Calculated properties

Experimentally, P2SnZn (I-42d) has a formation enthalpy of -86.6 kJ/mol.
Q: What does DFT-PBEsol give for P2SnZn (space group Aem2)?
A: The formation enthalpy is -0.16 eV atom⁻¹.